vdW-DF3-opt2 predicts that trigonal Zr2SnS3Se3 (space group No. 156) has a directionally averaged hole effective mass (harmonic mean) of 0.320 m_0. r2SCAN+D3(BJ) predicts that monoclinic Ta2BaO6 (space group No. 12) (remark: doubtful) has a directionally averaged hole effective mass (harmonic mean) of 1.317 m_0. DFT-PBEsol predicts that cubic InPdZrLi (space group No. 216) has a directionally averaged hole effective mass (harmonic mean) of 0.678 m_0, a Hill-averaged shear modulus GH of 64.37 GPa, a Young's modulus E in the Hill approximation of 163.2 GPa, an elastic tensor component C11 of 168.0 GPa and an elastic tensor component C12 of 91.69 GPa. DFT-PBEsol predicts that monoclinic ZnNa2SiSe2S2 (space group No. 5) has a directionally averaged hole effective mass (harmonic mean) of 0.584 m_0, a Hill-averaged shear modulus GH of 13.33 GPa, a Young's modulus E in the Hill approximation of 34.64 GPa, a VRH Poisson's ratio of 0.299 and a longitudinal wave speed cL in a polycrystal of 3.760 km/s. r2SCAN+D3(BJ) gives rhombohedral In3ScSe6 (space group No. 160) a directionally averaged hole effective mass (harmonic mean) of 0.626 m_0. mTASK gives orthorhombic ordered Mg0.25Cd0.75Se0.5Te0.5 (space group No. 35) a directionally averaged hole effective mass (harmonic mean) of 0.403 m_0. DFT-PBEsol predicts that orthorhombic ZrGe2C3 (space group No. 44) has a directionally averaged hole effective mass (harmonic mean) of 0.667 m_0, a Hill-averaged shear modulus GH of 53.49 GPa, a Young's modulus E in the Hill approximation of 144.4 GPa, a VRH Poisson's ratio of 0.350 and a longitudinal wave speed cL in a polycrystal of 6.403 km/s. BLYP predicts that cubic AlAsO4 (space group No. 216) (remark: doubtful) has a directionally averaged hole effective mass (harmonic mean) of 1.851 m_0. N12-SX predicts that monoclinic Y2In3SbTe6 (space group No. 8) has a directionally averaged hole effective mass (harmonic mean) of 0.284 m_0 and an energy of mixing ΔE_mix (reference states: InYTe2 and InSbTe2, both in space group R3m) of 1.825 meV atom⁻¹. DFT-PBEsol gives Al4S2Te3Se (space group P1) (remark: doubtful) a directionally averaged hole effective mass (harmonic mean) of 0.545 m_0. DFT-PBEsol predicts that Rb3GaF6 (space group P-1) (remark: doubtful) has a directionally averaged hole effective mass (harmonic mean) of 5.012 m_0. DFT-PBEsol predicts that trigonal ZrLaSbO6 (space group No. 149) (remark: doubtful) has a directionally averaged hole effective mass (harmonic mean) of 2.128 m_0. DFT-r2SCAN predicts that hexagonal LiKSe (space group No. 187) (remark: doubtful) has a directionally averaged hole effective mass (harmonic mean) of 1.002 m_0. TASK predicts that RbPbI3 (space group I4/mcm) has a directionally averaged hole effective mass (harmonic mean) of 0.276 m_0. HLE17 gives cubic SnSrF6 (space group No. 225) (remark: doubtful) a directionally averaged hole effective mass (harmonic mean) of 8.252 m_0. DFT-PBEsol predicts that CaMnSiCO6 (space group R3) (remark: doubtful) has a directionally averaged hole effective mass (harmonic mean) of 4.799 m_0.